Simulation summary

crystal	system	theory	remark	result
amorphous indium gallium oxide with an atomic In:Ga ratio of 1:5	In atom (bonded to 6 O at 2.12 to 2.57 Å), pristine structure from quench run 7	r²SCAN with semicore states	such values missed their lab check, which had only other elements; a learned potential made the glass	quadrupole coupling C_Q of ¹¹⁵In 247 MHz
amorphous indium gallium zinc oxide with an atomic ratio of In:Ga:Zn = 10:1:1	In atom (bonded to 6 O at 2.16 to 2.28 Å), pristine structure from quench run 7	LAK on r²SCAN geometries	such values missed their lab check, which had only other elements; a learned potential made the glass	quadrupole coupling C_Q of ¹¹⁵In -130 MHz
amorphous indium gallium zinc oxide with an atomic ratio of In:Ga:Zn = 2:3:1	In atom (bonded to 5 O and 1 H; to 6 O without the defect; 2.16 Å from the defect) at interstitial H (charge -1; as H on metal; nearest metals Ga at 1.7 Å, In at 2.2 Å, Ga at 2.8 Å, Zn at 2.9 Å and In at 3.0 Å)	r2SCAN	such values missed their lab check, which had only other elements; a learned potential made the glass; usually not the lowest form at this charge; includes a lasting rearrangement of the glass	quadrupole coupling C_Q of ¹¹⁵In 106 MHz; field-gradient asymmetry η 0.81
amorphous indium zinc oxide with an atomic In:Zn ratio of 5:1	In atom (bonded to 5 O at 2.07 to 2.20 Å), pristine structure from quench run 4	LAK on r²SCAN geometries	such values missed their lab check, which had only other elements; a learned potential made the glass	quadrupole coupling C_Q of ¹¹⁵In -129 MHz
amorphous indium gallium zinc oxide with an atomic ratio of In:Ga:Zn = 3:2:1	In atom (bonded to 5 O at 2.07 to 2.19 Å) (the higher in coupling of 2 such), pristine structure from quench run 6	LAK on r²SCAN geometries	such values missed their lab check, which had only other elements; a learned potential made the glass	quadrupole coupling C_Q of ¹¹⁵In 162 MHz
amorphous indium gallium oxide with an atomic In:Ga ratio of 2:1	In atom (bonded to 6 O at 2.07 to 2.31 Å), pristine structure from quench run 4	r²SCAN with semicore states	such values missed their lab check, which had only other elements; a learned potential made the glass	quadrupole coupling C_Q of ¹¹⁵In 174 MHz
amorphous indium gallium zinc oxide with an atomic ratio of In:Ga:Zn = 3:1:1	In atom (bonded to 6 O; 3.15 Å from the defect) at interstitial H (charge -1; as H on metal; nearest metals In at 1.8 Å, In at 1.9 Å, In at 3.1 Å, In at 3.3 Å and Ga at 3.4 Å)	r2SCAN	such values missed their lab check, which had only other elements; a learned potential made the glass; usually not the lowest form at this charge	quadrupole coupling C_Q of ¹¹⁵In -246 MHz; field-gradient asymmetry η 0.87
amorphous indium zinc oxide with an atomic In:Zn ratio of 2:1	In atom (bonded to 6 O; 2.68 Å from the defect) at an O vacancy holding two H (charge +2; as one H on metal and a hydroxyl; the missing O was bonded to 4 In; nearest metals In at 1.9 Å, In at 2.4 Å, In at 2.5 Å, In at 2.9 Å and Zn at 3.5 Å)	LAK on r²SCAN geometries	such values missed their lab check, which had only other elements; a learned potential made the glass	quadrupole coupling C_Q of ¹¹⁵In 298 MHz
amorphous indium gallium zinc oxide with an atomic ratio of In:Ga:Zn = 1:4:1	In atom (bonded to 6 O; 3.55 Å from the defect) at an O vacancy holding one H (charge -1; as H on metal; the missing O was bonded to 1 In and 2 Ga; nearest metals Ga at 1.8 Å, Ga at 2.0 Å, In at 2.5 Å, Zn at 3.3 Å and Ga at 3.4 Å)	HSE06 on r²SCAN geometries	such values missed their lab check, which had only other elements; a learned potential made the glass; it may ionize in a larger cell; metals trap two of the electrons, and in HSE06 such forms are almost never as stable as charge +1	quadrupole coupling C_Q of ¹¹⁵In 141 MHz
amorphous In-Ga oxide (In:Ga = 1:2)	In atom (bonded to 5 O; 3.00 Å from the defect) at an O vacancy (charge +2; the missing O was bonded to 2 In and 1 Ga; nearest metals Ga at 2.0 Å, In at 2.1 Å, In at 2.5 Å, In at 3.0 Å and In at 3.2 Å)	r2SCAN	such values missed their lab check, which had only other elements; a learned potential made the glass	quadrupole coupling C_Q of ¹¹⁵In -123 MHz; field-gradient asymmetry η 0.66
amorphous indium gallium zinc oxide with an atomic ratio of In:Ga:Zn = 1:2:1	In atom (bonded to 5 O; to 6 O without the defect; 2.84 Å from the defect) at an O vacancy holding one H (charge +1; as H on metal; the missing O was bonded to 1 In and 2 Ga; nearest metals Ga at 1.6 Å, Ga at 2.8 Å, In at 2.8 Å, In at 2.9 Å and Zn at 3.2 Å)	r2SCAN	such values missed their lab check, which had only other elements; a learned potential made the glass	quadrupole coupling C_Q of ¹¹⁵In 319 MHz; field-gradient asymmetry η 0.77
amorphous In2O3 (a-In2O3)	In atom (bonded to 6 O; 3.79 Å from the defect) at an O vacancy holding one H (charge +1; as H on metal; the missing O was bonded to 4 In; nearest metals In at 2.1 Å, In at 2.1 Å, In at 2.4 Å, In at 2.5 Å and In at 3.5 Å)	HSE06 on r²SCAN geometries	such values missed their lab check, which had only other elements; a learned potential made the glass	quadrupole coupling C_Q of ¹¹⁵In 180 MHz
InGaZnO4 quenched into the amorphous state at 3 K ps⁻¹	In atom (with a share of the trapped electrons; neighbours O at 2.14, 2.22 and 2.29 Å; nearest metal In at 2.98 Å; 1.41 Å from the defect) at an O vacancy (charge 0; the missing O was bonded to 2 In and 1 Ga; nearest metals In at 1.4 Å, In at 2.3 Å, Ga at 2.4 Å, In at 3.1 Å and Zn at 3.2 Å)	LAK on r²SCAN geometries	such values missed their lab check, which had only other elements; a learned potential made the glass	quadrupole coupling C_Q of ¹¹⁵In 319 MHz; field-gradient asymmetry η 0.40
amorphous indium zinc oxide with an atomic In:Zn ratio of 1:1	In atom (bonded to 6 O; 2.50 Å from the defect) at an O vacancy with one H 4.1 Å away (charge -1; as H on metal; the missing O was bonded to 2 In and 2 Zn; the metals nearest to the vacant site are Zn at 1.6 Å, In at 1.8 Å, In at 2.5 Å, In at 3.1 Å and Zn at 3.3 Å)	r2SCAN	such values missed their lab check, which had only other elements; a learned potential made the glass; metals trap two of the electrons, and in HSE06 such forms are almost never as stable as charge +1	quadrupole coupling C_Q of ¹¹⁵In 116 MHz; field-gradient asymmetry η 0.34
amorphous indium gallium oxide with an atomic In:Ga ratio of 3:1	In atom (bonded to 5 O and 1 H; to 5 O without the defect; 2.07 Å from the defect) at interstitial H (charge -1; as H on metal; nearest metals In at 2.0 Å, In at 2.1 Å, In at 2.1 Å, In at 2.4 Å and In at 4.0 Å)	r2SCAN	such values missed their lab check, which had only other elements; a learned potential made the glass; usually not the lowest form at this charge	quadrupole coupling C_Q of ¹¹⁵In -251 MHz; field-gradient asymmetry η 0.59
amorphous indium zinc oxide with an atomic In:Zn ratio of 1:3	In atom (bonded to 6 O; 3.49 Å from the defect) at interstitial H (charge +1; as a hydroxyl; nearest metals Zn at 2.2 Å, Zn at 2.5 Å, In at 2.7 Å, In at 2.8 Å and Zn at 2.8 Å)	LAK on r²SCAN geometries	such values missed their lab check, which had only other elements; a learned potential made the glass; the sign means little, as η is near 1	quadrupole coupling C_Q of ¹¹⁵In -200 MHz
amorphous In-Zn oxide (In:Zn = 1:5)	In atom (with a share of the trapped electrons; neighbours O at 2.13, 2.29 and 2.35 Å; nearest metal Zn at 2.95 Å; 1.5 Å from the defect) at an O vacancy (charge 0; the missing O was bonded to 2 In and 2 Zn; nearest metals In at 1.5 Å, Zn at 2.0 Å, In at 2.5 Å, Zn at 2.5 Å and Zn at 3.3 Å)	LAK on r²SCAN geometries	such values missed their lab check, which had only other elements; a learned potential made the glass; includes a lasting rearrangement of the glass	quadrupole coupling C_Q of ¹¹⁵In -354 MHz; field-gradient asymmetry η 0.39
amorphous In-Zn oxide (In:Zn = 1:2)	In atom (bonded to 5 O; 3.13 Å from the defect) at an O vacancy with two H 4.3 Å away (charge 0; as two H on metals; the missing O was bonded to 4 In; the metals nearest to the vacant site are In at 2.2 Å, In at 2.7 Å, In at 2.7 Å, In at 2.9 Å and Zn at 3.0 Å)	LAK on r²SCAN geometries	such values missed their lab check, which had only other elements; a learned potential made the glass; includes a lasting rearrangement of the glass	quadrupole coupling C_Q of ¹¹⁵In -310 MHz
amorphous In-Ga-Zn oxide (In:Ga:Zn = 5:1:3)	In atom (bonded to 6 O at 2.09 to 2.26 Å), defect-free, quenched sample 5	LAK on r²SCAN geometries	such values missed their lab check, which had only other elements; a learned potential made the glass	quadrupole coupling C_Q of ¹¹⁵In -135 MHz
amorphous indium gallium zinc oxide with an atomic ratio of In:Ga:Zn = 5:1:6	In atom (bonded to 6 O at 2.11 to 2.34 Å), pristine structure from quench run 6	LAK on r²SCAN geometries	such values missed their lab check, which had only other elements; a learned potential made the glass	quadrupole coupling C_Q of ¹¹⁵In -119 MHz
amorphous indium gallium zinc oxide with an atomic ratio of In:Ga:Zn = 4:1:1	In atom (bonded to 5 O; to 4 O without the defect; 3.33 Å from the defect) at an O vacancy (charge +2; the missing O was bonded to 4 In; nearest metals In at 2.0 Å, In at 2.3 Å, In at 2.5 Å, In at 2.6 Å and In at 3.1 Å)	r2SCAN	such values missed their lab check, which had only other elements; a learned potential made the glass; includes a lasting rearrangement of the glass	quadrupole coupling C_Q of ¹¹⁵In -168 MHz; field-gradient asymmetry η 0.23
amorphous indium gallium zinc oxide with an atomic ratio of In:Ga:Zn = 2:1:1	In atom (neighbours O at 2.16, 2.18, 2.22, 2.24 and 2.37 Å; H at 1.77 Å; nearest metal Ga at 2.89 Å; 1.77 Å from the defect) at interstitial H (charge -1; as H on metal; nearest metals In at 1.8 Å, In at 2.7 Å, Zn at 2.8 Å, Zn at 2.9 Å and Zn at 3.5 Å)	r2SCAN	such values missed their lab check, which had only other elements; a learned potential made the glass; usually not the lowest form at this charge	quadrupole coupling C_Q of ¹¹⁵In -213 MHz; field-gradient asymmetry η 0.47
amorphous In-Ga oxide (In:Ga = 1:1)	In atom (bonded to 6 O; 2.77 Å from the defect) at interstitial H (charge -1; as H on metal; nearest metals Ga at 1.5 Å, In at 2.0 Å, In at 2.8 Å, Ga at 3.1 Å and In at 3.5 Å)	r2SCAN	such values missed their lab check, which had only other elements; a learned potential made the glass; usually not the lowest form at this charge	quadrupole coupling C_Q of ¹¹⁵In -97 MHz; field-gradient asymmetry η 0.13